Simulation summary

According to r2SCAN meta-GGA, In₂LiRh (Fm3̄m, No. 225) has a mass per unit volume of 8.348 g/cm3, a mean NN distance of 2.799 Å, a unit-cell parameter a of 6.464 Å and an average In-site bond length (8 nearest neighbors) of 2.799 Å.
At the DFT (PBE) level, C₇Si (P4̄3m, No. 215) (+0.8% equibiaxial strain in (001)) shows a mass per unit volume of 3.321 g/cm3, a mean NN distance of 1.640 Å, a smallest first-neighbour distance of carbon of 1.620 Å, a longest C–neighbour distance in the first coordination sphere of 1.770 Å and an out-of-plane strain normal to (001) of -0.322 %.